Within evGW0@r²SCAN, K4H2ClBr (space group P2/m) (at 8 GPa) is found to have a calculated smallest valence-to-conduction band gap at the same k-point of 7.670 eV.